DFT-PBE gives a 2D slab of chromium telluride (CrTe2) (uniaxial ε = -1.6% along the shortest lattice translation) a magnetization M of 0.80 μB per atom.
DFT-PBEsol gives defect chalcopyrite CdGa2Te4 (space group I-4, tetragonal) (-1.5% uniaxial deformation along [001]) a strain energy of 0.596 meV per atom and a uniaxial stress σ (positive in tension) of -0.385 GPa.
DFT-PBE gives In8N7As (space group Cm) a cell length a of 24.86 Å, a cell length b of 3.628 Å, a lattice parameter c of 6.403 Å, a mass per unit volume of 6.493 g/cm³, a nearest-neighbor distance averaged over all atoms of 2.213 Å and a ∠(a, c) of the conventional cell of 104.8 °.
rev-vdW-DF2 gives trigonal MoWSSe3 (space group P3m1, trigonal) (+1.5% uniaxial deformation along [0001]) (remark: doubtful) an effective mass of electrons of 0.58 m0.
HSE06@PBE predicts that a sheet of Hf4Se3S5 (-1.2% biaxial strain in its plane) has an E_vac − E_CBM of 4.86 eV.
DFT-PBE gives tetragonal Pb3Sn2Se2Te3 (space group I4mm, tetragonal) an atomic volume of 32.7 A^3/atom.
DFT-PBE gives Mg6ZnSn (space group P4/mmm) (on the lattice of Mg6HgSn) a nearest-neighbor distance averaged over all atoms of 3.108 Å and an average distance from the Zn site to its 12 nearest neighbors of 3.111 Å.
DFT-PBEsol predicts that hexagonal copper calcium phosphide (CuCaP) (space group P-62m, hexagonal) has a lowest zone-centre optic mode frequency (negative when imaginary) of 100.6 cm-1.
SevenNet-l3i5 (machine-learned potential) gives trigonal Hf3W3Si2C4 (space group P3m1, trigonal) a C44 of 113.0 GPa, a Voigt-Reuss-Hill Poisson ratio ν_VRH of 0.346, a longitudinal wave velocity of the polycrystalline aggregate of 5.059 km s⁻¹, a transverse sound velocity vt of the polycrystalline aggregate of 2.455 km s⁻¹ and a θD from elastic constants of 346.1 K.
DFT-PBE predicts that fluorite-type NbH2 (space group Fm-3m) has an average DOS within approximately ±0.4 eV of the Fermi level of 0.353 states/eV per atom and a largest normal-mode wavenumber at the simulation cell's Brillouin-zone center of 1340 cm-1.
HSE06@PBE gives trigonal ordered Mg0.5Cd0.5S (space group P3m1, trigonal) (-0.5% uniaxial deformation along [1-100]) a theoretical E_gap of 2.82 eV.
PET-MAD-S 1.6 (machine-learned potential) gives ZnMgSeTe (space group P3m1) an atomic volume of 27.8 A^3/atom.
DFT-PBEsol gives cubic lead zirconium hafnium oxide (Pb2ZrHfO6) (space group Fm-3m, cubic) a ΔHf of -2.55 eV atom⁻¹.
DFT-PBEsol predicts that Mg5Zn2O7 (space group R-3m) (+4.5% uniaxial strain along [11-20], other dimensions held) has a strain energy of 16.90 meV per atom and a uniaxial stress σ (positive in tension) of 12.52 GPa.
DFT-PBE gives cubic niobium iron aluminum carbide (Nb3FeAl2C) (space group Fd-3m, cubic) a magnetization M of 0.00 μB per atom.
PET-OMat-S (machine-learned potential) predicts that orthorhombic ordered Zr0.5Hf0.5H (space group Pmm2, orthorhombic) has a shear modulus (VRH average) of 20.99 GPa and a Hill Young's modulus EH of 59.41 GPa.
GW (G0W0@PBE) predicts that hexagonal BN (space group P63/mmc, hexagonal) (+2% (0001) biaxial strain, out-of-plane dimension fixed) has a theoretical E_gap of 5.01 eV. In the lab, unstrained BN (hexagonal, P63/mmc) shows a band gap of 5.8 eV (298 K).
PET-OMat-S (machine-learned potential) gives rhombohedral RuCoNi2 intermetallic (space group R-3m, rhombohedral) an atomic volume of 11.8 A^3/atom.
DFT-PBEsol gives trigonal sodium cobalt iron oxide (Na2CoFeO4) (space group P-3m1, trigonal) (remark: doubtful) an average DOS within approximately ±0.2 eV of the Fermi level of 0.327 states/eV per atom and a spin polarization P close to the Fermi level of -17.16 %.
PBE+D3(BJ) gives monoclinic In4Al2P5Sb (space group Pm, monoclinic) a ΔHf of -0.26 eV atom⁻¹.
DFT-r2SCAN predicts that HgMnSbO4 (space group P4322) has a highest spin moment of any atom of 4.460 μB.
DFT (LDA) gives rhombohedral iron aluminum oxide (FeAlO3) (space group R32, rhombohedral) a magnetization M of 0.00 μB per atom. Measurements on FeAlO3 (orthorhombic, Pna21) find a saturation moment per atom of 0.08 μB (powder, approximate, spontaneous magnetization per Fe).
DFT (LDA) gives Ga4Te2SeS (space group P3m1) a lowest zone-centre optic mode frequency (negative when imaginary) of 11.67 cm-1.
revTPSS gives Sn3As4 (space group P-43m) a C44 of 29.81 GPa, a Voigt-Reuss-Hill Poisson ratio ν_VRH of 0.266, a longitudinal wave velocity of the polycrystalline aggregate of 3.545 km s⁻¹, a transverse sound velocity vt of the polycrystalline aggregate of 2.002 km s⁻¹ and a θD from elastic constants of 219.6 K.
GFN1-xTB (tight binding) gives 3R-WS2 (space group R3m) (-4.5% biaxial strain in the (0001) plane) a strain energy of 57.05 meV per atom and a mean in-plane stress σ∥ (positive = tensile) of -13.01 GPa.
PET-OMAD-S (machine-learned potential) gives NiAs-type PtSb (+2% (11-20) biaxial strain, out-of-plane dimension fixed) a strain energy of 14.64 meV per atom and a mean in-plane stress σ∥ (positive = tensile) of 5.429 GPa.
DFT-PBE gives tetragonal barium strontium aluminum germanide (BaSrAl7Ge) (space group P4mm, tetragonal) (+3% (001) biaxial strain, out-of-plane dimension fixed) a theoretical E_gap of 0.00 eV.
PET-OMat-S (machine-learned potential) predicts that rhombohedral Li4NiHg2Sn intermetallic (space group R3m, rhombohedral) has a C44 of 16.92 GPa, a Voigt-Reuss-Hill Poisson ratio ν_VRH of 0.321, a longitudinal wave velocity of the polycrystalline aggregate of 3.143 km s⁻¹, a transverse sound velocity vt of the polycrystalline aggregate of 1.615 km s⁻¹ and a θD from elastic constants of 210.2 K.
MACE-MPA-0 (machine-learned potential) gives c-Zr3N4 (remark: without LO-TO splitting) a highest-frequency Γ mode without LO–TO splitting of 599 cm-1.
PET-OMAD-S+D3(BJ) (machine-learned potential) predicts that orthorhombic GaIn2AsSb2 (space group Imm2, orthorhombic) has a lowest zone-centre optic mode frequency (negative when imaginary) of 36.28 cm-1.
DFT (LDA) gives orthorhombic Hf2N2S (space group Immm, orthorhombic) a theoretical minimum direct band gap of 1.919 eV.
DFT-PBEsol predicts that cubic lithium indium telluride (LiInTe2) (space group Fd-3m, cubic) has a compression modulus of 36 GPa.